Crystal  Symmetry  Functional  Remark  E_form [eV atom⁻¹]
Cd3SnTe4  #121  DFT (PBEsol)  -  -0.24
GaIn3SSeTe2  #8  MS0  doubtful: it includes the strain energy of another functional's geometry  -0.42
CdCsNaTe2  #119  SCAN+rVV10  -  -0.95
MgSiAs2  Pna21  DFT (r2SCAN)  -  -0.42
MnAu2Ga  Fm-3m  DFT (PBEsol)  -  -0.08
As5Ga5InSb  #156  vdW-DF3-opt1  -  -0.22
PdV8  #139  SG4  -  -0.10
HRbSn  #11  DFT (PBEsol)  -  -0.23